{"compound": "Pb2Sn2SeS3", "space_group": "Cmmm", "method": "DFT-r2SCAN", "formation energy from the elements [eV per atom]": -0.54}
{"compound": "Cr4Zn2CAs", "space_group": "P-3m1", "method": "DFT (LDA)", "remark": "doubtful: it includes the strain energy of another functional's geometry", "formation energy from the elements [eV per atom]": 0.13}
{"compound": "Pt5Ni7", "space_group": "P2", "method": "DFT-PBEsol", "formation energy from the elements [eV per atom]": -0.06}
{"compound": "Lu2Hf2O7", "space_group": "C2/m", "method": "DFT-PBEsol", "formation energy from the elements [eV per atom]": -3.55}
{"compound": "CeAu2Ga2", "space_group": "I4/mmm", "method": "DFT-r2SCAN", "formation energy from the elements [eV per atom]": -0.63}
{"compound": "Cd3SnZnSe5", "space_group": "R3m", "method": "DFT-PBEsol", "formation energy from the elements [eV per atom]": -0.45}
{"compound": "HfTiCu", "space_group": "P4/nmm", "method": "RPA@r2SCAN", "formation energy from the elements [eV per atom]": -0.11}
{"compound": "Zn4ScAlO7", "space_group": "P63/mmc", "method": "rSCAN", "remark": "doubtful: it includes the strain energy of another functional's geometry", "formation energy from the elements [eV per atom]": -2.38}
{"compound": "YZrFeGe2", "space_group": "C2/m", "method": "DFT-HSE06", "formation energy from the elements [eV per atom]": -0.45}
{"compound": "LaCu3P2", "space_group": "P-3m1", "method": "DFT (LDA)", "remark": "doubtful: it includes the strain energy of another functional's geometry", "formation energy from the elements [eV per atom]": -0.62}
{"compound": "Co2Pt3", "space_group": "C2/m", "method": "DFT-r2SCAN", "remark": "doubtful: it includes the strain energy of another functional's geometry", "formation energy from the elements [eV per atom]": -0.10}
{"compound": "LuGaAl2O6", "space_group": "P4/mmm", "method": "rev-vdW-DF2", "formation energy from the elements [eV per atom]": -2.55}
{"compound": "Hf2VS4Te2", "space_group": "Cm", "method": "r2SCAN+D3(BJ)", "formation energy from the elements [eV per atom]": -1.32}
{"compound": "AuCuBi2O2S2", "space_group": "P-4m2", "method": "DFT (LDA)", "formation energy from the elements [eV per atom]": -0.74}
{"compound": "Ti3MoN4", "space_group": "R-3m", "method": "rSCAN", "remark": "doubtful: it includes the strain energy of another functional's geometry", "formation energy from the elements [eV per atom]": -1.57}
{"compound": "Bi2S3", "space_group": "P21/c", "method": "PET-MAD-S 1.6+D3(BJ) (machine-learned potential)", "formation energy from the elements [eV per atom]": -0.45, "observed": "Bi2S3 (orthorhombic, Pnma): formation enthalpy = -143.1 kJ/mol (298 K)"}